* (2×1) Si(100) with Br on every dimer atom, one each, etch step (*Si)2(*SiBr)SiBr + Br(g) → (*Si)2SiBr2 + *SiBr• (Br• breaking the Si-Si dimer bond), simulation cell with a 1.18 nm² cross-section parallel to the surface: RPBE//r2SCAN+rVV10 (remark: not checked against measurements; without the halogen atom's spin-orbit coupling) adsorption energy of the reactant in the initial state, negative when bound -0.12 eV
* α-cristobalite SiO2(101) surface with 4.9 single silanols/nm², etch step (*O)3Si(CH3) + HCl(g) → (*O)2SiCl(CH3) + *OH (HCl breaking the Si-O back bond), computational cell spanning 1.63 nm² in the surface plane: HSE06-D3(BJ)//r2SCAN+rVV10 with a ωB97M-V cluster correction (remark: not checked against measurements) energy of adsorption before reaction (negative = favourable) -0.45 eV, E(product) − E(separated reactants) 0.19 eV